TiNb<sub>3</sub>Mo<sub>2</sub>Al<sub>4</sub> in P1
functional: MS-B86bl
remark: doubtful: it includes the strain energy of another functional's geometry
energy of mixing from Ti2MoAl2 and Nb2MoAl2 in the C2/m structure: 1.051 meV/atom